Simulation summary

formula, system, method, remark, "ΔE_a,app (covered − clean), with gas-phase reference states [eV]"
CH3OH(ads) → CH3O(ads) + H(ads) on acetylacetonate-covered Ru(0001) (2.5 ligands/nm²), "1.59 nm² cell, acac: acetylacetonate", optB88-vdW//rev-vdW-DF2, the same calculation in rev-vdW-DF2 missed its lab check on clean surfaces' barriers; the clean surface's cell may differ in width, -0.11